Simulation summary

## wurtzite OZn
DFT (PBEsol) results
lowest q = 0 optical phonon frequency ν_opt (minus sign if imaginary): 94.79 1/cm